Computed values

Crystal & Space group & Method & Result \\
\hline
Ru2GaB2 & I4/mmm & r2SCAN meta-GGA & width of the photon-energy range with hyperbolic dispersion 1.06 eV; avg. Im ε$_{inter}$ for λ from 800 to 2500 nm 6.2 \\
Y$_3$Zn$_4$Ga$_4$ & Immm & r2SCAN meta-GGA & mean atoms-in-molecules (AIM) charge on Y 1.61 e; mean atoms-in-molecules (AIM) charge on Zn -0.29 e; mean atoms-in-molecules (AIM) charge on Ga -0.92 e \\
Mg$_6$ScS$_8$ & Fm$\bar{3}$m & r2SCAN meta-GGA & perceptual lightness L* 39; a* coordinate in CIELAB color space -2; CIELAB b* -9; CIELAB chroma 9 \\
Rb4TeSe & P4/mmm & r2SCAN+rVV10 & mean atoms-in-molecules (AIM) charge on Rb 0.76 e; mean atoms-in-molecules (AIM) charge on Te -1.50 e; mean atoms-in-molecules (AIM) charge on Se -1.54 e \\